Computed values

When ordered In₀.₅Ga₀.₅N in P-4m2 is calculated with GGA-PBE (remark: without LO-TO splitting), the top zone-centre optical mode is 589 cm^-1.